DFT results

theta-Al2O3 (C2/m), Hf on Al's site next to interstitial H, charge +1, spin 1/2, on the Al site with 6 O at a mean 1.93 Å, about Cs symmetry, nucleus: O with 2 Al at 1.77 to 1.82 Å and 1 Hf at 2.02 Å, 2.4 Å from the atom with the most spin, mean of 2 alike / HSE06 (remark: this charge is never the stable one) / a_iso(¹⁷O): -42.5 MHz / ¹⁷O dipolar hyperfine coupling T (A∥ = a_iso + 2T): -9.80 MHz / quadrupolar coupling constant χ of oxygen-17: -1.82 MHz / EFG asymmetry parameter η: 0.47 / ∫(ρ↑ − ρ↓) dV over the atom's Voronoi cell: 0.066 electrons / l = 0 projected spin population in the atom's PAW sphere: 0.005 electrons